Calculated properties

Formula	System	Functional	Remark	Result
elementary step SiHCl3* → SiHCl2* + Cl* on CoSi2(111) (Si termination) with PF3 pre-adsorbed at 1.8 per nm²	1.12 nm² cell	r²SCAN+rVV10//rev-vdW-DF2	the same calculation in rev-vdW-DF2 missed its lab check on clean surfaces' barriers	activation barrier from the adsorbed reactant 1.24 eV; reverse activation barrier from the separately adsorbed products 1.97 eV; energy of the transition state relative to the gas-phase reactant 0.75 eV; energy of the transition state less that on the clean surface, both relative to the gas 0.16 eV
monoclinic HfO2(010) between TiN(001) electrodes	O atom (bonded to 3 Hf at 2.10 to 2.45 Å and 1 La at 2.29 Å; bonded to the added La; 3.2 Å into the monoclinic HfO2(010) from the electrode's outer plane) at La on Ti's site (1.0 Å outside the electrode's outer plane) in a stack	LAK ΔSCF on r²SCAN geometries	atoms' shifts narrowly missed their lab check; one small model of the interface; the stack has a lower, rebuilt form; includes a wider rearrangement of the stack; the shift's zero is unsure by a few tenths of an eV	core-level O 1s binding-energy shift (relative to the mean line 3 to 5.5 Å from the metal in the monoclinic HfO2(010) without the defect) -0.60 eV
interfacial N dangling bond backed by two Si and one Al, with H added, in Si3N4 on the polar faces of Al0.25Ga0.75N	1.1 Å into the amorphous Si3N4 from interface 1, the metal face, (0001), of Al0.25Ga0.75N against Si3N4	r2SCAN	one site in one model; shallow levels aren't counted; a lower structure may be missing	stable charge across the gap of Al0.25Ga0.75N 0.00 e
Al(C2H5)3 adsorbed on Al/Cu-terminated θ-CuAl2(101)	-	RPBE//rev-vdW-DF2	the same calculation in rev-vdW-DF2 missed its lab check; some starts fell apart, so it may be short-lived	adsorption energy (negative if bound) 0.08 eV; formation energy (against Al(s), CH4(g) and H2(g)) 5.04 eV
Y-doped polar orthorhombic HfO2 (Pca2₁) with Y on 6.25% of cation sites and charge-compensating vacancies on 1.56% of O sites	(001) film at +2% biaxial strain, one quasi-random Hf30Y2O63 cell, uniform polarization reversal with oxygen crossing the cation planes, through Pbcm	LDA	not checked against measurements	switching barrier 157.7 meV per formula unit; energy of the reversed state relative to the start, with the dopants left in place 3.4 meV per formula unit; spontaneous polarization (half the charge switched along c) 67.7 μC/cm²
gaseous GeH2I2	name: diiodogermane	binary-encounter-Bethe (BEB) theory on G0W0 levels//ωB97X-D3(BJ)	this method missed its lab check	peak total electron-impact ionization cross section 15.5 Å²
Hg-doped InSb (F-43m, 4.5×10²⁰ cm⁻³, 3.12% of In sites substituted)	periodic array of neutral dopants, at the undoped r2SCAN+rVV10 lattice, no spin-orbit coupling	r2SCAN	not checked against measurements	Fermi level below the valence band edge 0.194 eV; Fermi level below the conduction band edge 0.249 eV
Al(CH3)3* → Al(CH3)2* + CH3* on the (110) face of NiAl, Al/Ni-terminated, with 2.1 PF3 nm⁻² preadsorbed	0.94 nm² cell	harmonic transition-state theory on optB88-vdW//rev-vdW-DF2	the same calculation in rev-vdW-DF2 missed its lab check on clean surfaces' barriers; may be too fast, as any rise to the separated fragments isn't counted	log10 of the forward rate constant in s⁻¹ (200 °C) 10.0; log10 of the forward rate constant in s⁻¹ (300 °C) 10.4; log10 of the forward rate constant in s⁻¹ (400 °C) 10.6; log10 of the reaction probability per collision from the gas (300 °C, if the layer doesn't block it) -0.3